Computed values

Formula	Case	Functional	Remark	Lower bound on the transition state's imaginary frequency [cm-1]
non-crystalline HfO2 bearing 6.7 surface OH groups per nm²	reaction O-ZrCl3* + H2O → O-ZrCl2(OH)* + HCl (co-reactant's ligand exchange; following O-H* + ZrCl4 → O-ZrCl3* + HCl; the grafted Zr is bonded to one O and one OH of the surface), in-plane supercell area of 1.19 nm²	r2SCAN+rVV10	one patch of a glass that a learned potential made; the saddle may be that of another motion; so low a frequency is only rough	189
GaP(110) clean surface	reaction Zn (adatom) + Ga (top layer) → Zn (top layer) + Ga (adatom) (an adatom's exchange into the top layer), A = 1.25 nm² per surface cell	r2SCAN+rVV10	-	45
Si(111) surface with each topmost Si atom bonded to one Br atom	etch step (*Si)3SiBr + MeOH(g) → (*Si)3Si(OCH3) + HBr(g) (MeOH replacing Br), simulation cell of 1.15 nm²	r2SCAN+rVV10	so low a frequency is only rough	119
adsorbate-free rutile GeO2(110)	etch step CF3I(g) → CF3 (on 1 O) + I (on 1 Ge) (CF3I breaking its C-I bond), simulation cell of 1.07 nm²	r2SCAN+rVV10	sensitive to the slab's thickness; so low a frequency is only rough	196
α-cristobalite SiO2(101) with a single-silanol surface concentration of 4.9 × 10¹⁴ cm⁻²	reaction O-Ta(NMe2)2(OH)2* + H2O → O-Ta(NMe2)(OH)3* + HNMe2 (co-reactant's ligand exchange; following O-H* + Ta(NMe2)5 → O-Ta(NMe2)4* + HNMe2 and then O-Ta(NMe2)4* + H2O → O-Ta(NMe2)3(OH)* + HNMe2 and then O-Ta(NMe2)3(OH)* + H2O → O-Ta(NMe2)2(OH)2* + HNMe2; the grafted Ta is bonded to one O and one OH of the surface), in-plane supercell area of 1.63 nm²	r2SCAN+rVV10	-	236
hydroxylated wurtzite ZnO(10-10), with 3.0 terminal OH, 3.0 bridging OH and 3.0 H2O per nm²	etch step *Zn + *OH + HF(g) + HF(g) → *Zn-F + HF(g) + H2O(g) (HF turning OH into H2O, with a second HF as the proton's relay), 1.34 nm² cell	r2SCAN+rVV10	the saddle covers only a later part of the step; so low a frequency is only rough	88
Ge(111), with one H on each top Ge atom	etch step Cl2(g) → Cl (on a further Ge) + Cl (on a further Ge), with the surface's Ge-Ge and Ge-Ge parted, and Ge-H formed (the first reaction of Cl2 near the Ge-Ge back bond of (*Ge)2GeCl2; once the site has reacted with 1 HCl), 1.25 nm² cell	r2SCAN+rVV10	so low a frequency is only rough	138
amorphous Si3N4 surface with 4.3 F/nm² and 4.3 NH/nm²	etch step (*N)3SiF + H(g) → (*N)2SiF• + *NH (H• breaking the Si-N back bond, from the N side), site Si initially bonded to F (1.58 Å), N (1.73 Å), N (1.77 Å) and N (1.80 Å), breaking the 1.73 Å bond, 1.16 nm² cell	r2SCAN+rVV10	one patch of a glass that a learned potential made; one site of one small amorphous model; the saddle covers only a later part of the step; the surface is metastable, as it has a lower form; so low a frequency is only rough	167
hydroxylated α-Al2O3(0001), with 15.3 bridging OH per nm²	reaction O-H* + P(NMe2)3 → O-P(NMe2)2* + HNMe2 (first ligand exchange), 1.37 nm² cell	r2SCAN+rVV10	so low a frequency is only rough	102
bare Si0.5Ge0.5(100), with buckled dimers (p(2×2))	etch step (*Ge)2(*SiF)GeF → (*Ge)2GeF2 + *Si (F moving from its neighbour; once the site has reacted with 1 F2), 1.22 nm² cell	r2SCAN+rVV10	one random arrangement of the alloy; so low a frequency is only rough	123